First-principles data

GFN1-xTB (tight binding) predicts that a substitutional phosphorus impurity at the selenium site (P(Se)) (site 4 of 7) in NbW₃Se₇Te (No. 156) (sublattice concentration 1/21) has a density of states N(E) averaged over approximately E_F ± 0.4 eV of 0.410 states/eV per atom.
TM gives Zr₂Ga (No. 140) a density of states N(E) averaged over approximately E_F ± 0.4 eV of 1.076 states/eV per atom.
WC gives P substituting for S (next to 2 Cr) in LaCrS3 (Pnma) (1 in 24) (remark: doubtful: it includes the strain energy of another functional's geometry) a substitutional energy of 1.90 eV.
SCAN gives S substituting for O in Ba2LiOsO6 (Fm-3m) (16.7% S) a density of states N(E) averaged over approximately E_F ± 0.4 eV of 0.562 states/eV per atom.